DFT results

Task: estimate the PBEsol result for HfZr2WN4 (space group Pmm2, #25).
Answer: K_0 297 GPa

Task: estimate the rigid-ion Morse (force field) result for rock-salt BaO (space group Fm-3m) (+2.4% uniaxial strain along [001]).
Answer: cell volume per atom 21 Å^3/atom

Q: What does HSE06 give for trilithium niobate (space group I4/mmm, #139) (at 9 GPa)?
A: The calculated smallest valence-to-conduction band gap at the same k-point is 2.727 eV.

Task: estimate the HSE06 result for Zn2Hg2SeS3 (space group P1, #1).
Answer: E_form -0.5 eV per atom